When Zr4Al2C5 (P-3m1) is calculated with r²SCAN, the logarithmic mean energy of the phonons that couple in r2SCAN is 28.8 meV, the London penetration depth without defects in r2SCAN is 80 nm, the coherence length without defects in r2SCAN is 15 nm, the spread of the superconducting gap over the Fermi surface in r2SCAN is 24 % and the product of λ and the phonons' mean square energy in r2SCAN is 1611 meV².
When 3R-WS2 (R3m) is calculated with r2SCAN+rVV10, the lattice thermal conductivity in its best direction at 300 K by the Boltzmann equation in r2SCAN is 197.72 W/(m K) and the rise in the lattice thermal conductivity in r2SCAN with dispersion forces at 300 K with one isotope of each element is 35.6 %.
We ran r2SCAN+U with the gap of HSE06, with independent particles on CrTi2V2O8 (P1) and found that its film's extinction coefficient k at 193 nm is 1.04 and its film's refractive index n at 193 nm is 2.41.
We ran r2SCAN+rVV10 on the (101) surface of CdZrSnS4 (Imma) and found that its surface energy is 0.28 J/m².
When ordered MgGa0.5Al1.5C2 (P-3m1) is calculated with HSE, the formation energy is -0.02 eV per atom.
We ran r²SCAN on Rb4Zn6Ga4SiBi12 (I-43m) and found that its computed band gap is 0.25 eV.
When a (001)-oriented surface of CrMoSe4 (Pm) is calculated with r2SCAN+rVV10, the surface energy is 0.19 J/m².
When Ba4O3 (R-3m) is calculated with rev-vdW-DF2, the formation energy is -2.30 eV per atom.
We ran r2SCAN+rVV10 on a (013)-oriented surface of KTlTe (Pnma) and found that its surface energy is 0.28 J/m².
We ran r²SCAN on chalcopyrite BeSnAs2 and found that its volume is 22.3 Å³ per atom.
When Tl2GeTe3 (P21/c) (temperature: 600, bands: hse06, carriers: holes, doping: 19) is calculated with strained cells' levels (r2SCAN, without spin-orbit coupling), the holes' deformation potential is 1.7 eV.
When Ca4Sb2S (I-42d) is calculated with r2SCAN+rVV10, the formation energy is -1.51 eV per atom.